Ti-substituted ZnO (P63mc, Zn-site dopant fraction 6.25%, dopant concentration 2.6×10²¹ cm⁻³), neutral dopants on a regular lattice, r2SCAN cell of the dopant-free crystal, SOC off
functional: r2SCAN meta-GGA
remark: not checked against measurements
VBM shift upon doping, with host-core alignment: -0.018 eV
unfolded weight at the valence band edge E_v: 73 %
Ti-projected weight of the valence-band edge: 0.2 %
E_v(minority spin) − E_v(majority spin): 0.002 eV
change in CBM energy due to doping, with the host atom cores as reference: -0.001 eV
unfolded weight at the conduction band edge E_c: 96 %

Fd-3m Ge_(1−x)Te_x with x = 0.463% (2.0×10²⁰ substitutional Te atoms per cm³), regularly spaced neutral dopants, constrained to the pristine r2SCAN cell, no SO coupling, CBM assigned to the L point
functional: LAK on r2SCAN geometries
remark: not checked against measurements; its carriers are neither clearly free nor bound
VBM shift upon doping, with host-core alignment: -0.028 eV
unfolded weight at the valence band edge E_v: 99 %
Te-projected weight of the valence-band edge: 0.6 %
E_v(minority spin) − E_v(majority spin): 0.001 eV
change in CBM energy due to doping, with the host atom cores as reference: -0.058 eV
unfolded weight at the conduction band edge E_c: 90 %

Sn-substituted GaN (P63mc, Ga-site dopant fraction 2.78%, dopant concentration 1.2×10²¹ cm⁻³), neutral dopants on a regular lattice, r2SCAN cell of the dopant-free crystal, SOC off
functional: r2SCAN meta-GGA
remark: not checked against measurements
VBM shift upon doping, with host-core alignment: -0.043 eV
unfolded weight at the valence band edge E_v: 98 %
Sn-projected weight of the valence-band edge: 0.3 %
change in CBM energy due to doping, with the host atom cores as reference: -0.165 eV
unfolded weight at the conduction band edge E_c: 97 %
fraction of the conduction band edge state on tin: 3.5 %

4H-SiC (P63mc) with Sn on 1.56% of the C sites (7.6×10²⁰ cm⁻³), periodic array of neutral dopants, site beside 4 Si (hexagonal), at the undoped r2SCAN lattice, site symmetry 3m, no spin-orbit coupling
functional: r2SCAN meta-GGA
remark: not checked against measurements; another form is close in energy, and other methods may prefer it
VBM shift upon doping, with host-core alignment: -0.142 eV
unfolded weight at the valence band edge E_v: 80 %
Sn-projected weight of the valence-band edge: 1.7 %
change in CBM energy due to doping, with the host atom cores as reference: -0.036 eV
unfolded weight at the conduction band edge E_c: 93 %
fraction of the conduction band edge state on tin: 2.4 %

Te-doped InAs (F-43m, 5.6×10²⁰ cm⁻³, 3.12% of As sites substituted), non-SOC calculation, ordered array of charge-neutral dopants, undoped r2SCAN+rVV10 cell parameters
functional: r2SCAN meta-GGA
remark: not checked against measurements
VBM shift upon doping, with host-core alignment: -0.053 eV
unfolded weight at the valence band edge E_v: 99 %
Te-projected weight of the valence-band edge: 2.5 %
change in CBM energy due to doping, with the host atom cores as reference: -0.020 eV
unfolded weight at the conduction band edge E_c: 99 %
fraction of the conduction band edge state on tellurium: 0.9 %

bulk SnO2 (P42/mnm) in which F substitutes for 3.12 mol% of the O (dopant density 1.7×10²¹ cm⁻³), neutral dopants on a regular lattice, r2SCAN cell of the dopant-free crystal, SOC off
functional: r2SCAN meta-GGA
remark: not checked against measurements
VBM shift upon doping, with host-core alignment: -0.071 eV
unfolded weight at the valence band edge E_v: 95 %
F-projected weight of the valence-band edge: 0.2 %
change in CBM energy due to doping, with the host atom cores as reference: -0.148 eV
unfolded weight at the conduction band edge E_c: 99 %
fraction of the conduction band edge state on fluorine: 0.7 %

4H-SiC (space group P6₃mc) in which P replaces 2.78% of the C atoms (1.3×10²¹ cm⁻³), dopants: neutral and periodic, site: hexagonal, neighbors: 4 Si, lattice: undoped r2SCAN, site symmetry: 3m, SOC: off
functional: TASK on r2SCAN geometries
remark: not checked against measurements; another form is close in energy, and other methods may prefer it
VBM shift upon doping, with host-core alignment: 0.009 eV
unfolded weight at the valence band edge E_v: 97 %
P-projected weight of the valence-band edge: 5.2 %
change in CBM energy due to doping, with the host atom cores as reference: -0.166 eV
unfolded weight at the conduction band edge E_c: 98 %
fraction of the conduction band edge state on phosphorus: 3.1 %

F-43m phase of InAs with Sn-for-In substitution at 6.25% of the In positions (doping level 1.1×10²¹ cm⁻³), non-SOC calculation, ordered array of charge-neutral dopants, undoped r2SCAN+rVV10 cell parameters
functional: r2SCAN meta-GGA
remark: not checked against measurements
VBM shift upon doping, with host-core alignment: -0.071 eV
unfolded weight at the valence band edge E_v: 99 %
Sn-projected weight of the valence-band edge: 1.0 %
change in CBM energy due to doping, with the host atom cores as reference: -0.160 eV
unfolded weight at the conduction band edge E_c: 97 %
fraction of the conduction band edge state on tin: 3.9 %

2H-MoSe2 (P63/mmc) with Re on 3.12% of the Mo sites (5.0×10²⁰ cm⁻³), bulk layered crystal, periodic array of neutral dopants, at the undoped r2SCAN+rVV10 lattice, no spin-orbit coupling
functional: LAK on r2SCAN+rVV10 geometries
remark: not checked against measurements
VBM shift upon doping, with host-core alignment: -0.028 eV
unfolded weight at the valence band edge E_v: 99 %
Re-projected weight of the valence-band edge: 1.6 %
E_v(minority spin) − E_v(majority spin): 0.034 eV

crystalline InGaZnO4 (R3m) at a substitutional Ta doping level of 1.4×10²¹/cm³ (Ga-site fraction 11.1%), crystalline, separate Ga and Zn layers, periodic dopants (q = 0), undoped r2SCAN cell, w/o SOC
functional: HSE06 on r2SCAN geometries
remark: not checked against measurements
VBM shift upon doping, with host-core alignment: -0.123 eV
unfolded weight at the valence band edge E_v: 88 %
Ta-projected weight of the valence-band edge: 0.2 %
change in CBM energy due to doping, with the host atom cores as reference: -0.259 eV
unfolded weight at the conduction band edge E_c: 99 %
fraction of the conduction band edge state on tantalum: 1.1 %

GaAs (F-43m) with Si on 3.7% of the Ga sites (8.1×10²⁰ cm⁻³), periodic array of neutral dopants, at the undoped r2SCAN lattice, no spin-orbit coupling
functional: LAK on r2SCAN geometries
remark: not checked against measurements
VBM shift upon doping, with host-core alignment: -0.058 eV
unfolded weight at the valence band edge E_v: 98 %
Si-projected weight of the valence-band edge: 0.4 %
change in CBM energy due to doping, with the host atom cores as reference: -0.185 eV
unfolded weight at the conduction band edge E_c: 73 %
fraction of the conduction band edge state on silicon: 8.8 %

F-43m phase of GaAs with S-for-As substitution at 6.25% of the As positions (doping level 1.4×10²¹ cm⁻³), neutral dopants on a regular lattice, r2SCAN cell of the dopant-free crystal, SOC off
functional: r2SCAN meta-GGA
remark: not checked against measurements
VBM shift upon doping, with host-core alignment: -0.152 eV
unfolded weight at the valence band edge E_v: 95 %
S-projected weight of the valence-band edge: 2.6 %
change in CBM energy due to doping, with the host atom cores as reference: -0.247 eV
unfolded weight at the conduction band edge E_c: 94 %
fraction of the conduction band edge state on sulfur: 4.0 %